First-principles data

Crystal; System; Method; Remark; Reaction energy from isolated reactants to isolated products [eV]
•N=Si2 center near the Si₃N₄ interface with polar Al₀.₂₅Ga₀.₇₅N surfaces; 2.7 Å into the amorphous Si3N4 from interface 1, the metal face, (0001), of Al0.25Ga0.75N against Si3N4, total charge 0, reaction: N• + H2 → N-H + H; HISS; "one path at one site in one model; the dangling bond's spin starts on another atom; not checked against measurements"; -0.38
Ge_2Si≡Ge• defect near the interface of SiO₂ on unstrained Si₀.₂₅Ge₀.₇₅(001); 0.5 Å into the Si0.25Ge0.75 from interface 2, total charge 0, reaction: Ge• + H2 → Ge-H + H; r2SCAN meta-GGA; "one path at one site in one model; the same calculation in HSE06 missed its lab check"; 1.37